Computed values

| Compound | Symmetry | Functional | Drude plasma energy ħΩ_p [eV] | Fermi velocity v_F (rms) [×10⁵ m/s] | Resistivity–mean free path product (ρλ) [×10⁻¹⁶ Ω m²] | Smallest principal plasma frequency [eV] | Maximum plasma frequency [eV] | Resistivity × MFP along the best axis [×10⁻¹⁶ Ω m²] |
|---|---|---|---|---|---|---|---|---|
| monoclinic Ge13Si18P | Pm, No. 6 | r2SCAN | 1.62 | 4.79 | 105 | 0.51 | 2.37 | 62.0 |
| orthorhombic Zr5Ge2Te2 | Cmce, No. 64 | r2SCAN | 1.52 | 2.34 | 55.8 | 1.29 | 1.70 | 47.6 |